Simulation summary

Within Boltzmann equation in PET-MAD, on a structure that the potential relaxed and DFT didn't, orthorhombic Li2Ge2S5 (space group Cmc21) (temperature: 300) is found to have a mean lattice thermal conductivity at 300 K by the Boltzmann equation in a learned potential of 4.31 W/(m K), a lattice thermal conductivity in its best direction at 300 K by the Boltzmann equation in a learned potential of 6.18 W/(m K), a lattice thermal conductivity in its worst direction at 300 K by the Boltzmann equation in a learned potential of 3.19 W/(m K), a ratio of the best direction's lattice thermal conductivity to the worst's at 300 K by the Boltzmann equation in a learned potential of 1.94, a mean lattice thermal conductivity with one isotope of each element at 300 K by the Boltzmann equation in a learned potential of 4.39 W/(m K) and a mean width of the phonons, as a share of their frequency, at 300 K by the Boltzmann equation in a learned potential of 1.3 %.
Within PBEsol, rhombohedral AuSn2Sb7 (space group R3m) is found to have a volume of 27.1 Å³/atom.
Within r2SCAN, trigonal Li3MgPd2Ge2 (space group P3m1) is found to have a width of the hyperbolic range of photon energy of 0.00 eV, a chroma C* of 11, a lightness L* of 81, a redness a* of 2, a yellowness b* of 10 and a least plasma energy over polarisations of 3.30 eV.
monoclinic HgBr2Cl4 (space group P2/m) was studied in PBE, where its magnetic moment equals 0.00 μB/atom.
orthorhombic GeWO4 (space group Pmmn) was studied in r2SCAN+D4, where its formation energy equals -1.89 eV/atom.
LiW2O6 (space group Immm) was studied in r2SCAN, where its density equals 7.59 g/cm³, its energy above competing phases equals 5 meV/atom, its cohesive energy equals 6.17 eV/atom and its states at Fermi level equals 0.16 per eV per atom.
orthorhombic Ca2YPt (space group Cmcm) was studied in r2SCAN, where its largest atomic moment equals 0.11 μB, its magnetisation equals 0.08 T and its size of the spin polarisation at Fermi level equals 39 %.
Within r2SCAN+rVV10, AlOs(CN)5 (space group Imm2) is found to have a formation energy of -0.09 eV/atom.
monoclinic Li2BeH4 (space group Pc) was studied in r2SCAN, where its density equals 0.70 g/cm³, its energy above competing phases equals 35 meV/atom and its cohesive energy equals 2.65 eV/atom.
orthorhombic ReGa3 (space group Pnma) was studied in r2SCAN, where its density equals 10.18 g/cm³, its cohesive energy equals 4.13 eV/atom and its states at Fermi level equals 0.253 per eV per atom.
Within r2SCAN, orthorhombic Pt3GeSi5 (space group Imm2) is found to have a volume of 16.4 Å³/atom.
Within PBEsol, HfH (space group P-3m1) is found to have a magnetic moment of 0.00 μB/atom.